First-principles data

compound, theory, remark, result
amorphous La0.7Hf0.3O1.41N0.16 on 4H-SiC, r2SCAN with hybrid band edges, a learned potential made the glass; this method failed a lab check: barrier for electrons, electron barrier 0.604 eV
CoPt (101) (P4/mmm) contact on SrMg2Bi2 (0001) (P-3m1), r2SCAN+rVV10 with HSE06 band edges, this method failed a lab check: a barrier's change between two metals on one substrate, electron barrier 0.34 eV
TaAl3 on ZnO(0001), r2SCAN with HSE06 band edges, this method failed its lab check, electron barrier 0.15 eV; hole barrier 2.35 eV
Gd2BiO2 (103) (I4/mmm) contact on SrS2 (112) (I4/mcm), r2SCAN+rVV10 with HSE06 band edges, this method failed a lab check: a barrier's change between two metals on one substrate; 4f levels left out, electron barrier 1.70 eV; hole barrier 0.67 eV
TaAl3 on c-BN(110), r2SCAN with HSE06 band edges, this method failed its lab check, electron barrier 2.73 eV; hole barrier 3.05 eV
NbN (100) (Fm-3m) contact on Na2S (110) (Fm-3m), r2SCAN+rVV10 with HSE06 band edges, this method failed a lab check: a barrier's change between two metals on one substrate, electron barrier 0.47 eV; hole barrier 3.12 eV
TiAlN2 (001) (P4/mmm) [rock salt (100)] contact on Au2O3 (010) (Fdd2), r2SCAN+rVV10 with HSE06 band edges, this method failed a lab check: a barrier's change between two metals on one substrate, electron barrier 1.27 eV; hole barrier 1.23 eV
GdB2 on β-Ga2O3(001), r2SCAN with HSE06 band edges, this method failed its lab check; 4f levels left out, electron barrier -0.04 eV; hole barrier 4.23 eV
CrP2 on 3C-SiC(001), r2SCAN with HSE06 band edges, this method failed its lab check, electron barrier 0.07 eV; hole barrier 2.15 eV
Cu3Al (100) (Pmmn) contact on MgBe2N2 (0001) (P-3m1), r2SCAN+rVV10 with HSE06 band edges, this method failed a lab check: a barrier's change between two metals on one substrate, electron barrier 3.67 eV; hole barrier 1.76 eV
WSi2 (101) (I4/mmm) contact on LaSeF (10-10) (P6_3/mmc), r2SCAN+rVV10 with HSE06 band edges, this method failed a lab check: a barrier's change between two metals on one substrate, electron barrier 0.66 eV; hole barrier 1.79 eV
"Sc5Si3/Si (111), with Mg segregated at the interface", r2SCAN with HSE06 band edges, this method failed its lab check, electron barrier 0.21 eV; hole barrier 0.91 eV